Simulation summary

La2Pt2Mg (space group Immm) / SevenNet-0 (machine-learned potential) (remark: doubtful: it relaxed to a cell whose proportions differ from the given one's by over 8%) / lowest optical phonon at the zone centre (negative if imaginary) 49.43 cm⁻¹
trigonal Br6 Cd1 In1 Rb1 (space group P312) / PBEsol / lowest optical phonon at the zone centre (negative if imaginary) 32.35 cm⁻¹ / mean electronic relative permittivity 3.302 / long-wavelength refractive index (mean over directions) 1.817 / birefringence (extraordinary less ordinary index) -0.175
trigonal Hg1 Pb2 Se2 Te1 (space group P-3m1) / PET-MAD-S 1.6 (machine-learned potential) / lowest optical phonon at the zone centre (negative if imaginary) 26.22 cm⁻¹
orthorhombic Ag1 Ti1 (space group Pmma), -1.2% (010) biaxial strain / PET-OMat-S (machine-learned potential) / lowest optical phonon at the zone centre (negative if imaginary) 94.38 cm⁻¹
cubic Mg1 Mo2 Se4 (space group Fd-3m) / r2SCAN (remark: not the ground state) / lowest optical phonon at the zone centre (negative if imaginary) 76.22 cm⁻¹
trigonal Al1 Ga1 In1 P3 (space group P3m1) / GFN1-xTB (tight binding) / lowest optical phonon at the zone centre (negative if imaginary) 50.22 cm⁻¹
tetragonal Cd1 Na1 S4 Sn1 Tl1 (space group I-4) / PBEsol / lowest optical phonon at the zone centre (negative if imaginary) 39.84 cm⁻¹ / mean electronic relative permittivity 6.279 / long-wavelength refractive index (mean over directions) 2.506 / birefringence (extraordinary less ordinary index) -0.162
orthorhombic Cr2 Mn1 (space group Cmcm), +1.6% (010) biaxial strain, out-of-plane dimension fixed / MEAM (force field) / lowest optical phonon at the zone centre (negative if imaginary) 100.3 cm⁻¹
monoclinic Br4 Cd1 V1 (space group C2/m) / rVV10 / lowest optical phonon at the zone centre (negative if imaginary) 57.44 cm⁻¹
ZnSnBi2 (space group I-42d), +1.5% uniaxial strain along [001], other dimensions held / PBEsol / lowest optical phonon at the zone centre (negative if imaginary) 27.52 cm⁻¹
trigonal As2 Ca1 Mn2 (space group P-3m1), +3% (0001) biaxial strain / SevenNet-l3i5 (machine-learned potential) (remark: not the ground state) / lowest optical phonon at the zone centre (negative if imaginary) 88.24 cm⁻¹
HfGe3O8 (space group C2/m) / r2SCAN / lowest optical phonon at the zone centre (negative if imaginary) 79.24 cm⁻¹ / mean lattice thermal conductivity at 300 K 12.16 W/(m K) / mean lattice thermal conductivity at 300 K with a single isotope of each element 12.37 W/(m K)